Crystal & Symmetry & Method & Remark & Highest optical phonon frequency at Γ [1/cm] \\
\hline
ordered Cd0.5Zn0.5S & I-42d, tetragonal & PBEsol & without LO-TO splitting & 318 \\